Calculated properties

Compound; Space group; System; Theory; Remark; Result
GaN(10-10) with one NH2 on each top Ga and one H on each top N, after adsorption of 1.0 HCl per nm²; -; 0.99 nm² surface cell; r2SCAN+rVV10; from a provisional projection; "mean ICOHP per H–N bond, added H with 1 N neighbours -8.55 eV; avg. H-N bond order from ICOBI, added H on 1 N 0.76"
amorphous 2:3:1 indium-gallium-zinc oxide; -; "O atom (bonded to 3 In; 3.01 Å from the defect) at interstitial H (charge +1; as a hydroxyl; nearest metals Zn at 2.5 Å, In at 2.7 Å, Zn at 2.7 Å, In at 2.8 Å and Ga at 3.1 Å)"; LAK on r2SCAN geometries; "such values missed their lab check; a learned potential made the glass; includes a lasting rearrangement of the glass"; ¹⁷O QCC (C_Q) 4.66 MHz
bilayer of MoSiGeN4 (N-Ge-N-Mo-N-Si-N from the bottom) on WSi2N4 in AbBcBbA AcCbCcA stacking; -; registry given bottom first, anions in caps, strained to a shared lattice constant a; optB86b-vdW; not checked against measurements; "E_rel (reference: AbBcBbA BaAcAaB stacking) 74.90 meV per unit cell; d_int (distance between the layers' facing atomic planes) 3.404 Å; electrostatic potential jump from the vacuum below to the vacuum above 549.7 mV"
β-Ga2O3; C2/m; Al on Ga's site next to Zn on Ga's site, charge +1, spin 1, on the Ga site with 4 O at a mean 1.84 Å and the Ga site with 6 O at a mean 2.00 Å, about C1 symmetry, nucleus: Al with 6 O at 1.87 to 1.99 Å, part of the defect, 1.97 Å from the atom with the most spin; r2SCAN on HSE06 geometries; the isotropic part lacks core polarization; "isotropic ²⁷Al HFCC -8.09 MHz; b(²⁷Al) = (A∥ − A_iso)/2 0.40 MHz"
m-ZrO2; -; titanium-carbon pair (TiZr–CO), charge +1, spin 1/2, on the O site with 3 Zr at a mean 2.09 Å, about C1 symmetry, nucleus: Ti with 1 C at 1.97 Å and 6 O at 1.98 to 2.28 Å, part of the defect, 1.97 Å from the atom with the most spin; DFT-HSE06; this charge is never the stable one; "net spin within the atom's Voronoi cell 0.081 electrons; integrated s spin density inside the atomic PAW sphere 0.001 electrons; atomic p spin population ρp (PAW sphere) 0.003 electrons; Nd↑ − Nd↓ in the atom's PAW sphere 0.068 electrons"
InGaZnO4 in the amorphous state; -; "Ga atom (bonded to 4 O; 3.88 Å from the defect) at an O vacancy with one H 3.5 Å away (charge -1; as H on metal; the missing O was bonded to 3 In and 1 Zn; the metals nearest to the vacant site are Zn at 1.5 Å, Zn at 1.7 Å, Zn at 1.8 Å, Zn at 2.4 Å and Zn at 3.2 Å)"; DFT-r2SCAN; "not checked against measurements; a learned potential made the glass; metals trap two of the electrons, and in HSE06 such forms are almost never as stable as charge +1; includes a lasting rearrangement of the glass; without the cell's charged background, about 0.2 eV higher per unit of positive charge; with the core hole its sign may differ"; "Ga 1s binding energy shift in the initial-state approximation, relative to the Ga mean in the pristine film 0.03 eV; Ga 1s BE shift (initial state only, same atom, defective minus pristine) 0.05 eV"
ordered Ga0.5Al0.5Sb; #115; oxygen interstitial (O_i), ordered alloy; DFT-HSE06; "a lower state may be missing; spin-orbit coupling matters here, and is left out; this method missed its lab check"; "(0/2−) CTL above the VBM 0.78 eV; (0/2−) CTL below the CBM 0.31 eV"
ordered Hf0.5Zr0.5O2; #7; silicon-carbon pair (SiHf–CO), polar orthorhombic phase, Hf and Zr in alternate (001) planes, charge +1, spin 1/2, on the O site with 2 Hf and 1 Zr at a mean 2.11 Å, about C1 symmetry, nucleus: Si with 3 O at 1.65 to 1.70 Å and 1 C at 1.85 Å, part of the defect, 1.85 Å from the atom with the most spin; PBEsol on HSE06 geometries; -; net spin within the atom's Voronoi cell 0.031 electrons
Co solute atom at a CSL interface of Ir(111) and Ti(0001); -; one solute atom per 1.02 nm², with Ti strained 2.7% and 2.7% to fit a 16:13 surface-cell match at 13.9° rotation; DFT-r2SCAN; "not checked against measurements; an idealized interface, with no sites tried inside the Ti; the interface's composition is only metastable; a lower structure may exist; the conductor would break within itself first"; surface segregation energy of the solute at the Ti fracture surface relative to a substitutional site in bulk Ir (negative = favorable) 0.12 eV
a 2-atom Mg cluster on Cu(100); -; lowest flat-lying form; r2SCAN+rVV10; -; "minimum intra-cluster Mg-Mg bond length 3.42 Å; shortest bond length to surface Cu 2.55 Å; net atomic charge summed over the cluster, Bader method 2.19 e; Hirshfeld-partitioned net spin moment on the supported cluster 0.0 μ_B; cluster/support interaction energy with the isolated cluster kept at its adsorbed geometry (positive for attraction) 4.08 eV"
non-crystalline In-Zn oxide of metal composition In:Zn = 1:5; -; "Zn atom (bonded to 4 O; 3.54 Å from the defect) at an O vacancy (charge +2; the missing O was bonded to 2 In and 2 Zn; nearest metals In at 2.4 Å, In at 2.5 Å, Zn at 2.6 Å, Zn at 2.6 Å and Zn at 3.4 Å)"; DFT-r2SCAN; "not checked against measurements; a learned potential made the glass; without the cell's charged background, about 0.2 eV higher per unit of positive charge; with the core hole its sign may differ"; "Zn 1s binding energy shift in the initial-state approximation, relative to the Zn mean in the pristine film 0.17 eV; Zn 1s BE shift (initial state only, same atom, defective minus pristine) -0.05 eV"
SrTiO3 in the cubic Pm-3m structure with 12.5% of the Ti atoms replaced by Ge (2.1×10²¹ cm⁻³); -; periodic dopants in charge state q = 0, undoped lattice parameters from r2SCAN, w/o SOC; TASK on r2SCAN geometries; not checked against measurements; "shift of the lowest split CBM level upon doping -27.580 eV; lowest-sublevel spectral weight of the split conduction band minimum (CBM) 8 %; energy of the second-lowest split conduction-band-edge level in the doped crystal relative to the undoped edge 0.040 eV; Bloch spectral weight of the next-to-lowest level of the split CB edge 64 %; change in energy on doping of the third-lowest component of the split conduction band edge 0.426 eV; spectral weight of the third-lowest level into which the conduction band edge splits 25 %"
InSb (F-43m) with Sn on 3.12% of the In sites (4.5×10²⁰ cm⁻³); -; periodic array of neutral dopants, at the undoped r2SCAN+rVV10 lattice, no spin-orbit coupling; HSE06 on r2SCAN geometries; this method missed its lab check; "Burstein–Moss shift of the undoped host at the same electron concentration in the rigid-band approximation 1.046 eV; electron optical mass (pristine host, rigid-band model, same carrier concentration) 0.177 m_0; unscreened plasma frequency ħω_p (rigid-band model of the undoped host, same electron density) 1.87 eV"
OOH adsorbed on Rh(111) precovered with 11.9 O per nm²; -; 1.01 nm² cell; rev-vdW-DF2; "this method missed its lab check on clean surfaces; the layer rearranges into a higher form than its reference, and a lower one may exist; an adsorbed state may be short-lived; a bond is so stretched that an adsorbate may be little more than its pieces; includes a transfer of charge that depends on the cell, and is probably overstated"; ΔE_ads relative to the clean surface (positive = weaker adsorption) 0.86 eV
reactant complex of the gas-phase ligand exchange NbH3Cp2 + AlH3 → NbH4Cp + AlH2Cp; -; calculated as a singlet; ωB97X-D3(BJ); -; "r_Nb–C (bond cleaved in the reaction) 2.37 Å; Mayer bond order for the niobium–carbon bond that undergoes cleavage in the reaction 2.19; r_Al–H (bond cleaved in the reaction) 1.61 Å; Mayer bond order for the aluminum–hydrogen bond that undergoes cleavage in the reaction 0.92; separation of the niobium and hydrogen atoms between which the reaction forms a bond 3.42 Å; Nb–H Mayer BO (bond made in the reaction) 0.04"
gallium arsenide (GaAs); -; nitrogen-gallium pair (NAs–GaAs), charge -1, spin 1/2, about C1 symmetry, nucleus: Ga with 1 N at 2.07 Å, 1 Ga at 2.43 Å and 2 As at 2.56 to 2.59 Å, 2.43 Å from the atom with the most spin; r2SCAN on HSE06 geometries; "the isotropic part lacks core polarization; in a test radical the isotropic part was over 25% off the all-electron value"; "isotropic hyperfine parameter a(⁶⁹Ga) 81.8 MHz; Ga-69 dipolar hyperfine constant A_dip (A∥ = A_iso + 2A_dip) 10.8 MHz"
rutile GeO2; P42/mnm; interstitial Pt; DD-RSH-CAM; -; "closest platinum–oxygen distance, charge state +4 1.90 Å; closest platinum–oxygen distance, charge state +3 1.91 Å; closest platinum–oxygen distance, charge state +2 1.89 Å; closest platinum–oxygen distance, charge state +1 1.93 Å; closest platinum–oxygen distance, charge state 0 1.89 Å"
the product complex of the gas-phase ligand exchange Mo((CH3)3CN)2(N(CH3)2)2 + Al(CH3)3 → Mo((CH3)3CN)2(N(CH3)2)(CH3) + Al(N(CH3)2)(CH3)2; -; singlet; ωB97M-V//ωB97X-D3(BJ); not checked against measurements; ΔH_298 with respect to the isolated reactants -181.7 kJ/mol
ordered Mg0.5Zn0.5O; #26; gold interstitial (Au_i), ordered alloy; DD-RSH-CAM; "a lower state may be missing; a further charge may be stable; this method missed its lab check"; "maximum stable charge state 3 e; lower end of the stable charge-state range 0.00 e"
non-crystalline In-Ga oxide of metal composition In:Ga = 3:1; -; "In atom (bonded to 7 O; to 6 O without the defect; 3.57 Å from the defect) at an O vacancy with one H 2.3 Å away (charge -1; as H on metal; the missing O was bonded to 3 In; the metals nearest to the vacant site are In at 1.3 Å, In at 2.0 Å, In at 2.5 Å, In at 3.7 Å and In at 3.8 Å)"; DFT-r2SCAN; "such values missed their lab check, which had only other elements; a learned potential made the glass; the structure isn't a minimum in HSE06; it may ionize in a larger cell; metals trap two of the electrons, and in HSE06 such forms are almost never as stable as charge +1"; "quadrupole coupling constant C_Q of ¹¹⁵In 134 MHz; EFG asymmetry parameter η 0.38"
gas-phase oxidative addition of GeH4 to Ru(CH2CHCHCH2)(CO)2 to form RuH(CH2CHCHCH2)(GeH3)(CO)2; -; -; PW6B95-D3(BJ) on a saddle from the learned potential OrbMol-v2; "not checked against measurements; DFT didn't confirm this saddle"; saddle-point electronic energy on the singlet PES relative to the reactant asymptote 39.5 kJ/mol
S substituting for Al at the coincidence interface of NiAl(110) with N-terminated wurtzite AlN(000-1); -; one solute atom per 0.93 nm², matched at 8:11 surface cells, rotated by 12.4°, AlN strained by 3.7% and -2.7%; RPBE; "not checked against measurements; an idealized interface, with no sites tried inside the AlN"; min E_seg vs. substitutional solute in bulk NiAl (E_seg < 0: segregation favored) -1.95 eV
SiO2(101) (α-cristobalite, 4.9 single silanols/nm²); -; "reaction O-BCl2* + H2 → O-BHCl* + HCl (co-reactant's ligand exchange; following O-H* + BCl3 → O-BCl2* + HCl; the grafted B is bonded to one O of the surface), 1.63 nm² supercell"; transition-state theory on r2SCAN+rVV10; this method missed its lab check on barriers; "log10 of the reaction rate per free site (s⁻¹) from the gas phase at 1 Torr and 100 °C -17.5; log10 of the reaction rate per free site (s⁻¹) from the gas phase at 1 Torr and 200 °C -13.0; log10 of the reaction rate per free site (s⁻¹) from the gas phase at 1 Torr and 300 °C -10.1; log10 of the reaction rate per free site (s⁻¹) from the gas phase at 1 Torr and 400 °C -8.0"
Ga dangling bond (backed by two As and one O) with Si in place of the Ga near the interface of Al2O3 on Ga-terminated GaAs(001); -; 0.7 Å into GaAs from interface 1 (cation-terminated top (001) face of GaAs, in contact with Al2O3); DFT-HSE06; "one site in one model; one charge is only metastable; this method missed its lab check"; 0/-1 CTL relative to the GaAs VBM 2.43 eV
interfacial Ge dangling bond (Si₂Ge back-bonds) at SiO2 on unstrained Si0.75Ge0.25(001); -; 1.4 Å into the Si0.75Ge0.25 from interface 1, total charge +1, reaction: Ge-H + H in a bond of the channel → bare Ge + H2; r2SCAN + harmonic transition-state theory; "one path at one site in one model; the reactants have a lower arrangement; only H's modes are counted; no tunnelling; the same calculation in HSE06 missed its lab check"; "forward-rate isotope ratio, H over D, at T = 125 °C 2.5; forward-rate isotope ratio, H over D, at T = 400 °C 1.8"
second intermediate in the aqueous cleavage of the Si-Si bond of SiH-Si at a corner of a ten-atom cage cut from silicon and capped with H, as on a (111) face (a cluster model of silicon) by NH2O⁻; -; "3 further explicit waters, etchant at 1 mol/L, associative path; at this point: with the bond broken and a new group on the center"; ωB97M-V/SMD//B3LYP-D4; -; "Wiberg bond order (WBO) of the silicon–silicon bond to the leaving group 0.09; charge of the central Si in Knizia's intrinsic atomic orbital scheme 0.66 e; q_IAO(leaving Si) -0.28 e; WBI(Si–O, new bond) 0.67"
2-atom Sn cluster on the β-Si3N4(10-10) surface with NH2 and NH groups at 4.5 and 4.5 per nm², respectively; -; most stable structure located, not reacted with the substrate; DFT-PBEsol; "the same calculation in r2SCAN+rVV10 missed its lab check; may include a change of the surface itself"; "Eb = [n E_adatom/slab − E_cluster/slab − (n − 1) E_slab]/n 0.87 eV; energy cost of splitting off one atom as an isolated adatom 1.74 eV"
a bilayer of SnSSe (Se-Sn-S from the bottom) on ZrSe2 in AbC BcA stacking; -; sites lettered from the bottom, anions in capitals, strained to a common lattice; HSE06 on r2SCAN+rVV10 geometries; not checked against measurements; calculated E_gap 1.00 eV
silicon nitride wet-etch step in which H2O cleaves the Si-N bond of the model cluster Si(OH)3-NHSiH3 in aqueous solution; -; neat H₂O, associative path, 4 added explicit H₂O; ωB97M-V/SMD//B3LYP-D4; this method missed its lab check; relative free energy of the product complex (PC) at 25 °C, with the sum of the isolated reactants set to zero -15.8 kJ/mol
non-crystalline In-Zn oxide of metal composition In:Zn = 2:1; -; "O atom (neighbours In at 2.15 Å (which has 6 O), In at 2.17 Å (5 O), In at 2.28 Å (6 O), In at 2.37 Å (5 O); 2.5 Å from the defect) at an O vacancy (charge +2; the missing O was bonded to 3 In; nearest metals In at 2.3 Å, In at 2.7 Å, In at 2.8 Å, Zn at 2.9 Å and Zn at 3.0 Å)"; r2SCAN with half a core hole; "such values missed their lab check; a learned potential made the glass; includes a lasting rearrangement of the glass"; "E_onset(with defect) − E_onset(without defect) for the same atom's O K-edge absorption -0.70 eV; defect-induced shift of the same atom's O K-edge absorption centroid -0.49 eV"
amorphous 10:1:1 indium-gallium-zinc oxide; -; "In atom (bonded to 5 O; 2.86 Å from the defect) at interstitial H (charge -1; as H on metal; nearest metals In at 1.8 Å, Zn at 2.7 Å, In at 2.9 Å, In at 3.3 Å and Ga at 3.3 Å)"; LAK on r2SCAN geometries; "such values missed their lab check, which had only other elements; a learned potential made the glass; the structure isn't a minimum in HSE06; usually not the lowest form at this charge"; quadrupole coupling constant C_Q of ¹¹⁵In -186 MHz
gas-phase silylation MoHCp(CO)3 + SiH4 → MoH(SiH3)(CO)3 + CpH; -; -; PBE0-D3(BJ)//ωB97X-D3(BJ); "not checked against measurements; the saddle lies below the separated products; a lower saddle may exist"; enthalpic barrier at 298 K from infinitely separated reactants along the singlet reaction path 196.3 kJ/mol